Calculated properties

formula  space group  system  theory  remark  result
monoclinic HfO2  -  Co substitutional on Hf (CoHf), N↑ − N↓ equivalent to 3 μB at q = +2 and 2 μB at q = +1, higher-lying local minimum at q = +1  DD-r2SCAN  the same atoms are lower as another defect; the spin is unsure; the host also self-traps holes; such values missed their lab check  E_abs for hole photoemission to the valence band from q = +2 (vertical) 1.94 eV
Cu  Fm-3m  Ru-B pair (Ru on Cu's site and interstitial B), 108-site supercell  DFT (r2SCAN)  -  distance between the ruthenium and boron atoms in the most energetically favorable arrangement found 1.91 Å
orthorhombic antipolar ZrO2 (space group No. 61, Pbca) containing iron on 12.5% of its cation sites and charge-balancing oxygen vacancies on 3.12% of its O sites  -  fully relaxed, single Zr28Fe4O62 SQS  r2SCAN+rVV10  -  average volume per cation 33.23 Å3; net spin moment per supercell from a spin-parallel start 20 Bohr magnetons
amorphous Ga-Zn oxide (Ga:Zn = 5:1)  -  O atom (bonded to 2 Ga and 1 Zn; 3.19 Å from the defect) at interstitial H (charge -1; as a hydroxyl; nearest metals Ga at 2.3 Å, Zn at 2.4 Å, Ga at 2.5 Å, Ga at 2.6 Å and Ga at 2.7 Å)  DFT (r2SCAN)  not checked against measurements; a learned potential made the glass; metals trap two of the electrons, and in HSE06 such forms are almost never as stable as charge +1; includes a lasting rearrangement of the glass; without the cell's charged background, about 0.2 eV higher per unit of positive charge; with the core hole its sign may differ  initial-state ΔBE(O 1s) vs. the O mean in the defect-free film -0.44 eV; initial-state oxygen 1s core-electron binding energy minus that of the same atom without the defect 0.07 eV
scission of surface-bound AlH(CH3)2Cl into surface-bound AlH(CH3)Cl and CH3 on the Al/Ir termination of IrAl(110)  -  -  r2SCAN+rVV10//rev-vdW-DF2  this method puts whole depositions too far uphill; a bond is so stretched that an adsorbate may be little more than its pieces  reaction energy relative to isolated adsorbed species, without coadsorbate interactions -0.29 eV
amorphous InGaZnO4 quenched at 270 K/ps  -  Ga atom (neighbours O at 1.89, 1.92, 1.95 and 2.01 Å; H at 1.67 Å; nearest metal Ga at 3.00 Å; 1.67 Å from the defect) at interstitial H (charge -1; as H on metal; nearest metals Ga at 1.7 Å, Zn at 1.8 Å, Zn at 2.6 Å, In at 3.0 Å and Ga at 3.1 Å)  r2SCAN ΔSCF  not checked against measurements; a learned potential made the glass; usually not the lowest form at this charge; without the cell's charged background, about 0.2 eV higher per unit of positive charge  XPS chemical shift ΔE_b of the Ga 2p level relative to its mean in the defect-free film -0.26 eV
F occupying the oxygen site in amorphous 1:2:1 In-Ga-Zn oxide  -  O site, original bond lengths Ga–O 1.88 Å, Zn–O 2.03 and 2.12 Å, In–O 2.32 Å  DFT (r2SCAN)  a learned potential made the glass; not checked against measurements; one site in one model; in a larger cell the conduction band may take its electrons; includes a lasting rearrangement of the glass  trap depth E_c − E_t (-1/+1) -0.68 eV
gaseous HfMeF  -  name: fluoro(methyl)hafnium  ωB97M-V//ωB97X-D3(BJ)  the spin-orbit correction may lower a closed shell slightly too much  spin multiplicity of the ground state 1
a-InGaZnO (In:Ga:Zn = 1:1:2)  -  O atom (bonded to 1 In and 2 Zn; to 2 In and 2 Zn without the defect; 3.20 Å from the defect) at an O vacancy (charge 0; the missing O was bonded to 1 In and 2 Zn; nearest metals In at 1.8 Å, Zn at 1.8 Å, Zn at 2.2 Å, Zn at 2.8 Å and In at 3.4 Å)  DFT (r2SCAN)  such values missed their lab check; a learned potential made the glass  ¹⁷O quadrupolar coupling constant C_Q -3.04 MHz; asymmetry parameter of the nuclear quadrupole interaction 0.64
Si(100)-p(2×2) (clean, buckled dimers)  -  surface Si atom (bonded to 3 Si, and to O of the adsorbate; 0.4 Å below the adsorbate-free surface's top heavy atom) beside intact adsorbed acetylacetone (enol), adsorption density 0.85 nm⁻²  PBEsol ΔSCF on r2SCAN+rVV10 geometries  at best metastable, as a reacted form is lower  Si 2p3/2 core ionization energy (relative to the vacuum level of the surface with no adsorbate, calibrated using one experimental peak) 104.97 eV; silicon 2p3/2 core-electron binding energy shift (ΔCEBE) from the same level in the substrate 0.63 eV
the reaction SiH2CH3* → SiHCH3* + H* on Si-terminated hexagonal MoSi2(10-11)  -  -  r2SCAN+rVV10//rev-vdW-DF2  the same calculation in rev-vdW-DF2 missed its lab check  barrier height from the adsorbed reactant to the transition state 0.28 eV
gaseous InCl2(OSiH3)⁺  -  doublet, cation of: dichloro(siloxo)indium  ωB97X-D3(BJ)  the ion is at best metastable  In partial atomic charge (Hirshfeld) 0.89 e; least positive chlorine partial atomic charge (Hirshfeld) -0.08 e; most positive Hirshfeld charge on a single Cl atom 0.04 e; Hirshfeld charge on the siloxo ligand 0.15 e; spin population (Hirshfeld) of the indium atom 0.02; min. Hirshfeld spin on one Cl atom 0.00
Mo(CO)4 adsorbate on Mo3Si(110), Si-terminated  -  -  rev-vdW-DF2  some starts fell apart, so it may be short-lived  nearest surface Si distance from adsorbate Mo 2.74 Å; shortest bond from adsorbate Mo to surface Mo 2.89 Å; max. Mo-C bond length (adsorbate) 2.04 Å; C-O bond length of the adsorbed species 1.16 Å
amorphous Ga2O3  -  O atom (neighbours Ga at 1.83 Å (which has 4 O), Ga at 1.84 Å (3 O), Ga at 1.92 Å (5 O); 2.9 Å from the defect) at an O vacancy (charge +1; the missing O was bonded to 3 Ga; nearest metals Ga at 1.7 Å, Ga at 2.1 Å, Ga at 2.4 Å, Ga at 3.2 Å and Ga at 3.4 Å)  LAK on r2SCAN geometries  not checked against measurements; a learned potential made the glass; this form is never the stable one in HSE06  ¹⁷O Fermi contact term -88.0 MHz; ¹⁷O hyperfine tensor eigenvalue closest to zero -79.0 MHz; principal value of A(¹⁷O) with the second-largest magnitude -79.0 MHz; principal value of A(¹⁷O) with the largest magnitude -105 MHz
free pair of neutral carbon and silicon atoms  -  unrestricted formalism, lowest electronic state obtained  scalar-relativistic LDA  unlike r2SCAN's  difference between the numbers of majority- and minority-spin electrons at 0.125 Å 0.00; difference between the numbers of majority- and minority-spin electrons at 1.4 Å 0.00
the reaction IrHCl2* → IrCl2* + H* on Ir(111)  -  -  harmonic transition-state theory on RPBE//rev-vdW-DF2  a bond is so stretched that an adsorbate may be little more than its pieces  log10 of the reverse rate constant in s⁻¹ at 300 °C, per site at unit coverages 10.4
bare Ru(0001)  -  reaction AlMe3 → C3H8Al* + H* (by C-H scission; AlMe3 = trimethylaluminium) at a full inhibitor layer of butanethiol (bound by BuSH → C4H9S* + ½ H2; 5.7 per nm²), 1.57 nm² cell  optB88-vdW//r2SCAN+rVV10  not checked against measurements; other bonds change too; the inhibitors move aside, over an unknown barrier  adsorbed-product state energy with respect to the isolated reactants 0.47 eV
Mo_6/F-TiN(111) (full F layer on the next N sites)  -  most stable structure located, not reacted with the substrate  DFT (PBEsol)  the same calculation in r2SCAN+rVV10 missed its lab check; a larger cell may hold a lower, longer shape; rests on an intact structure that is metastable against reacting with the surface; an idealized termination  energy required to break up into separate 4- and 2-atom clusters on the surface 5.99 eV
adsorbed H atom adjacent to vanadium substituting for Mo in an isolated 2H-MoTe2 monolayer  -  -  rev-vdW-DF2  the same atoms are lower as another defect; not checked against measurements  formation energy when neutral (from bcc V, H2 gas and bcc Mo) 0.63 eV
formation of GeCl(OH)3 and SH(GeH3) from HCl and Ge(OH)3(SGeH3) in aqueous solution  -  solutes in molecular (undissociated) form, 1 M in pure water, implicit solvation only  LC-ωPBE-D3(BJ)/SMD//B3LYP-D4  checked against only a few measurements  change in Gibbs energy on reaction at 25 °C -20.9 kJ mol⁻¹
alpha-Al2O3  -  vacancy-vacancy pair (VO–VO), charge +1, spin 1/2, about Ci symmetry, nucleus: O with 4 Al at 1.83 to 2.01 Å, 3.57 Å from the atom with the most spin, mean of 2 alike  DD-PBE0 on HSE06 geometries  -  a_iso(¹⁷O) -8.13 MHz; ¹⁷O axial hyperfine parameter b with A∥ = a + 2b -1.66 MHz; ¹⁷O C_Q 2.28 MHz; net spin within the atom's Voronoi cell 0.016 electrons
regular O site near the interface between amorphous InGa3Zn2O8 and amorphous Al2O3 on top of it  -  0.3 Å into the amorphous InGa3Zn2O8 from interface 1, total charge +1, reaction: O-H → H on another O, sought towards the channel's middle  HISS + transition-state theory with a kT/h prefactor  one path at one site in one model; not checked against measurements  log10 k_f (k_f in s⁻¹, ZPE-corrected) at 125 °C 10.1; log10 k_f (k_f in s⁻¹, ZPE-corrected) at 400 °C 11.5; common logarithm of the zero-point-corrected back-reaction rate in s⁻¹ at 125 °C 4.7; common logarithm of the zero-point-corrected back-reaction rate in s⁻¹ at 400 °C 8.3
adlayer of OH on Al-terminated γ-TiAl(110)  -  supercell area of 1.37 nm²  r2SCAN+rVV10//rev-vdW-DF2  not checked against measurements; the surface itself rearranges; lies above a mixture of thinner and denser layers in rev-vdW-DF2; the slab's lower magnetic state isn't used  ΔE_f per adsorbate at 4.4 nm^-2 vs. H2O(g) and H2(g), mean -1.51 eV; ΔE_f per adsorbate at 6.6 nm^-2 vs. H2O(g) and H2(g), mean -1.50 eV
amorphous indium-zinc oxide (1:3 In:Zn)  -  Zn atom (with a share of the trapped electrons; neighbours O at 1.94, 2.06 and 2.33 Å; nearest metal Zn at 2.44 Å; 2.71 Å from the defect) at interstitial H (charge -1; as a hydroxyl; nearest metals Zn at 2.2 Å, Zn at 2.4 Å, Zn at 2.4 Å, In at 2.6 Å and Zn at 2.7 Å)  HSE06 ΔSCF on r2SCAN geometries  not checked against measurements; a learned potential made the glass; it may ionize in a larger cell; metals trap two of the electrons, and in HSE06 such forms are almost never as stable as charge +1; includes a lasting rearrangement of the glass; without the cell's charged background, about 0.2 eV higher per unit of positive charge  XPS chemical shift ΔE_b of the Zn 2p level relative to its mean in the defect-free film 0.07 eV